DFT results

With LAK on r²SCAN geometries, we obtain for a Zn atom (bonded to 4 O; 3.81 Å from the defect) at an O vacancy (charge 0; the missing O was bonded to 1 In, 1 Ga and 1 Zn; nearest metals In at 1.4 Å, Ga at 1.4 Å, Zn at 2.6 Å, Zn at 3.4 Å and Zn at 3.5 Å) in amorphous InGaZnO4 of low density (5.24 g/cm³) (remark: such values missed their lab check; a learned potential made the glass) a quadrupole coupling C_Q of ⁶⁷Zn of -24.9 MHz.